potassium cyanide (space group Pnma) by r2SCAN+D4 -> static dielectric constant 2.7 [measured: KCN (Fm-3m): static permittivity = 6.15 (298 K, at 2 MHz)]
CsK2ScP2O8 (space group P-3m1), -1.2% uniaxial strain along [11-20] by PBEsol -> static dielectric constant 10.3